Computed values

When W2Se3Te [P3m1, #156] (at 2 GPa) is calculated with mBJ, the electron effective mass is 0.49 m₀. We ran mBJ on hexagonal InGaO3 [P63/mmc, #194] (biaxial ε∥ = -2%, (0001) plane) and found that its electron effective mass is 0.32 m₀. We ran PBE+D3(BJ) on Mo4SeS7 [Cm, #8] (remark: doubtful) and found that its electron effective mass is 0.58 m₀. When WMoTe4 [P-6m2, #187] is calculated with optB88-vdW, the electron effective mass is 0.82 m₀. When InAl5P2As4 [Pmm2, #25] (biaxial ε∥ = +2.4%, (010) plane) is calculated with DFT-PBEsol, the electron effective mass is 0.31 m₀. When YGaAlN3 [P3m1] is calculated with DFT-PBE, the electron effective mass is 0.39 m₀. We ran WC+SOC on ScInN2 [P4/mmm, #123] and found that its electron effective mass is 0.09 m₀. We ran DFT (r2SCAN) on GeO2 [Pccn] and found that its electron effective mass is 0.40 m₀. We ran DFT-PBE on SnO2 [P42/nmc] and found that its electron effective mass is 0.14 m₀. Experiment gives SnO2 (P42/mnm) an electron mass of 0.3 m_e (density-of-states). We ran r2SCAN+rVV10 on In2ScAlN4 [Cm, #8] (-1% axial strain in the [100] direction) and found that its electron effective mass is 0.21 m₀. We ran DFT-PBEsol on CsCNS [Pnma, #62] (shear strain of +3.6% between the [010] and [001] directions) and found that its electron effective mass is 0.88 m₀. We ran DFT-PBEsol on Cs2PbO3 [Cmc21] and found that its electron effective mass is 0.45 m₀. We ran DFT-PBE on In5ScN6 [Pmm2] (remark: doubtful: the gap is so narrow that the bands may be inverted) and found that its electron effective mass is 0.08 m₀. When SnPtS4 [P-3m1, #164] (biaxial ε∥ = +0.75%, (0001) plane) is calculated with rVV10, the electron effective mass is 0.39 m₀. We ran DFT-PBEsol on CdZnP4 [F222, #22] and found that its electron effective mass is 0.30 m₀. When W3MoTe8 [P-6m2, #187] (+3% biaxial strain in (0001), no Poisson relaxation) is calculated with DFT (LDA), the electron effective mass is 0.73 m₀. When CaAg2GeO4 [I-42m, #121] is calculated with DFT (LDA), the electron effective mass is 0.22 m₀. We ran DFT (LDA) on W2Mo2Se7Te [P3m1, #156] (biaxial ε∥ = +3%, (0001) plane) and found that its electron effective mass is 0.46 m₀. When GdVO4 [I41/amd, #141] (biaxial ε∥ = -2%, (110) plane) is calculated with DFT-PBE, the electron effective mass is 1.09 m₀. We ran DFT-PBE on ZrTi3O8 [P1] (+1% biaxial strain in the (001) plane, other dimensions held) and found that its electron effective mass is 0.81 m₀. When Be3ZnO4 [Amm2, #38] is calculated with DFT-PBE, the electron effective mass is 0.46 m₀. We ran DFT-PBE on HfGeO4 [Cmmm, #65] and found that its electron effective mass is 0.30 m₀. We ran DFT-PBEsol on CdZnGa4O8 [F-43m, #216] (biaxial ε∥ = -2.4%, (110) plane) and found that its electron effective mass is 0.22 m₀. When ZnSc2O4 [Fd-3m, #227] is calculated with DFT-PBEsol, the electron effective mass is 0.43 m₀. We ran DFT-PBEsol on HfGe2Si3N8 [Pm, #6] (biaxial ε∥ = -0.8%, (100) plane) and found that its electron effective mass is 0.42 m₀. When H2TeO4 [P212121, #19] (biaxial ε∥ = -0.75%, (001) plane) is calculated with r2SCAN+D3(BJ), the electron effective mass is 0.56 m₀. When O3-LiCoO2 is calculated with DFT-PBEsol, the electron effective mass is 1.52 m₀. When Y2AlN3 [C2/m, #12] is calculated with r2SCAN+SOC (remark: doubtful), the electron effective mass is 0.30 m₀. We ran DFT-PBEsol on cubic BaTiO3 [Pm-3m] (+3% biaxial strain in the (001) plane, other dimensions held) and found that its electron effective mass is 0.61 m₀. When BaTiO3 (P4mm) is measured, the electron mass is 6.5 m_e (n-type). We ran DFT-PBE on YGe2TaO6 [Fm-3m, #225] and found that its electron effective mass is 0.29 m₀. We ran DFT-PBE on Y4AsO4Cl [P2/m, #10] (-0.5% axial strain in the [010] direction) and found that its electron effective mass is 0.69 m₀. When GeSi3O8 [Cmmm, #65] (biaxial ε∥ = +0.8%, (001) plane) is calculated with DFT-PBEsol, the electron effective mass is 0.41 m₀.